Calculated properties

[r2SCAN meta-GGA] hexagonal SrCu3 (P-62m): formation energy per atom = 0.0 eV atom⁻¹
[r2SCAN meta-GGA] tetragonal ZrFe2Ir5 (I4/mmm): formation energy per atom = -0.5 eV atom⁻¹
[r²SCAN+rVV10] hexagonal Cs2NiI6 (P63mc): formation energy per atom = -0.9 eV atom⁻¹
[r2SCAN meta-GGA] orthorhombic ZnBe3O4 (Pmn21): formation energy per atom = -2.6 eV atom⁻¹
[HSE06+D3] Bi2TeSeI2 (Pmn21): formation energy per atom = -0.4 eV atom⁻¹
[r2SCAN meta-GGA] trigonal Hf2CS2 (P-3m1): formation energy per atom = -1.4 eV atom⁻¹
[r²SCAN+rVV10] tetragonal CsHgAs (P4/nmm): formation energy per atom = -0.4 eV atom⁻¹
[DFT (PBE)] orthorhombic CsFeS2 (Immm): formation energy per atom = -0.9 eV atom⁻¹
[r²SCAN+rVV10] RbPbF3 (Cmcm): formation energy per atom = -2.7 eV atom⁻¹
[r2SCAN meta-GGA] monoclinic PbCuF8 (C2/m): formation energy per atom = -1.6 eV atom⁻¹
[r²SCAN+rVV10] orthorhombic CsNa2Bi (Pmmn): formation energy per atom = -0.5 eV atom⁻¹
[r2SCAN meta-GGA] monoclinic RbV2O5 (Cc): formation energy per atom = -2.6 eV atom⁻¹
[r²SCAN+U] CuCoF3 (R-3c): formation energy per atom = -1.8 eV atom⁻¹
[r2SCAN meta-GGA] FeZrF6 (C2/m): formation energy per atom = -3.4 eV atom⁻¹
[r²SCAN+U] Li4V2O7 (P1): formation energy per atom = -2.4 eV atom⁻¹
[DFT (PBEsol)] tetragonal ordered K0.5Na0.5InTe2 (I422): formation energy per atom = -0.6 eV atom⁻¹
[r2SCAN meta-GGA] Mn6Ir2N (Pmma): formation energy per atom = -0.4 eV atom⁻¹
[r2SCAN meta-GGA] orthorhombic GdPtAu (Pnma): formation energy per atom = -1.0 eV atom⁻¹
[r2SCAN meta-GGA] hexagonal (H3O)CoBr3 (P63): formation energy per atom = -0.7 eV atom⁻¹
[r2SCAN meta-GGA] trigonal Th3NbSn4Ge (P-31m): formation energy per atom = -0.6 eV atom⁻¹
[DFT (PBE)] monoclinic KSbP2S6 (P21): formation energy per atom = -0.5 eV atom⁻¹
[r2SCAN meta-GGA] trigonal NaLi2AlH6 (P-3): formation energy per atom = -0.3 eV atom⁻¹
[r²SCAN+rVV10] monoclinic Tl2Cd3(CN2)4 (C2/m): formation energy per atom = 0.0 eV atom⁻¹
[r2SCAN meta-GGA] tetragonal Rb2LiYSb2 (P-4m2): formation energy per atom = -0.9 eV atom⁻¹
[r2SCAN meta-GGA] MnFeS2 (Pmn21): formation energy per atom = -0.8 eV atom⁻¹
[r2SCAN meta-GGA] monoclinic Cu2NiO3 (C2/m): formation energy per atom = -0.8 eV atom⁻¹
[DFT (PBE)] tetragonal Li3Mn2GeP (P4mm): formation energy per atom = -0.3 eV atom⁻¹
[r²SCAN+U] Ba2CeReO6 (C2/m): formation energy per atom = -3.0 eV atom⁻¹
[HSE06 hybrid DFT] hexagonal ordered Cs0.5Rb0.5LuO2 (P63/mmc): formation energy per atom = -2.7 eV atom⁻¹
[r2SCAN meta-GGA] hexagonal ordered Hf0.5Ti0.5Ni3 (P-6m2): formation energy per atom = -0.5 eV atom⁻¹
[r²SCAN+rVV10] Tl2Bi3O4Br3 (P4/mmm): formation energy per atom = -1.2 eV atom⁻¹
[r2SCAN meta-GGA] Sr2MnO4 (I4/mmm): formation energy per atom = -2.8 eV atom⁻¹